r2SCAN+rVV10 predicts that SnCa₃Sr₃S₈ [R3̄m, No. 166] has a principal component of the electric field gradient at the strontium site of -3.04 ×10²¹ V/m², an electric field gradient asymmetry η at the strontium nucleus of 0.98, a magnitude of CQ(Sr) of 22.5 MHz, a maximum strontium nuclear quadrupole resonance (NQR) frequency of 3.43 MHz, a principal component of the electric field gradient at the calcium site of 1.15 ×10²¹ V/m² and an electric field gradient asymmetry η at the calcium nucleus of 0.62.